Computed values

[MS2] Hf3CN in R-3 (remark: doubtful: it includes the strain energy of another functional's geometry): E_form = -1.1 eV atom⁻¹
[PBE+D3(BJ)] Cd2Hg2Zn2Se3S3 in No. 6, (1,1) superlattice (remark: doubtful: it includes the strain energy of another functional's geometry): E_form = -0.5 eV atom⁻¹
[PBEsol] Li2Ag3Au3 in No. 164, (2,2) superlattice: E_form = -0.3 eV atom⁻¹
[PBEsol] InGaSeS in No. 4, (2,2) superlattice: E_form = -0.5 eV atom⁻¹